* intermetallic ThAu (space group Cmcm): r²SCAN magnetic moment 0.23 μB/atom